With r2SCAN molecular dynamics, we obtain for one impact of a neutral 25 eV Ar atom on bare Si(100), with buckled dimers (p(2×2)) (incident along the normal, aimed at a point 0.1 Å from the highest Si atom, on a line that passes 0.10 Å from Si at the top and 1.82 Å from Si 1.4 Å below the top, slab at 0 K, depths below the host's highest atom, negative above it) (remark: one trajectory, not a mean) a substrate kinetic energy E_k at 1.2 fs of 0.00 eV, a substrate kinetic energy E_k at 7.1 fs of 0.00 eV, a substrate kinetic energy E_k at 13.1 fs of 0.02 eV, a substrate kinetic energy E_k at 19.2 fs of 0.30 eV, a substrate kinetic energy E_k at 26.4 fs of 7.34 eV and a substrate kinetic energy E_k at 28 fs of 11.26 eV.

Calculations on one impact of a neutral 6.8 eV Xe atom on Pt(111) without adsorbates (projectile launched 30° from the normal, aimed to miss one top-layer platinum atom by 0.85 Å and another by 1.93 Å, 0 K substrate, depths taken from the highest host atom, negative above it) with r2SCAN molecular dynamics (remark: one trajectory, not a mean) yield a substrate kinetic energy E_k at 160.5 fs of 1.95 eV, a substrate kinetic energy E_k at 196.5 fs of 1.77 eV, a substrate kinetic energy E_k at 232.5 fs of 1.21 eV, a substrate kinetic energy E_k at 268.5 fs of 1.30 eV, a substrate kinetic energy E_k at 304.5 fs of 1.63 eV and a substrate kinetic energy E_k at 346.5 fs of 2.11 eV.

With r2SCAN molecular dynamics, we obtain for one impact of a neutral 5 eV Cl atom on fluorinated (-111) surface of monoclinic HfO2 with 18.3 fluorine atoms per square nanometer (normal incidence, impact parameters 1.14 Å to F (1.0 Å above the surface) and 1.30 Å to Hf (0.5 Å below), slab at 0 K, depth measured from the topmost host atom, positive inward) (remark: the total energy wasn't well conserved; one trajectory, not a mean) a substrate kinetic energy E_k at 1.3 fs of 0.00 eV, a substrate kinetic energy E_k at 13.3 fs of 0.00 eV, a substrate kinetic energy E_k at 25.4 fs of 0.02 eV, a substrate kinetic energy E_k at 36.8 fs of 0.53 eV, a substrate kinetic energy E_k at 39 fs of 0.78 eV and a substrate kinetic energy E_k at 60.8 fs of 1.57 eV.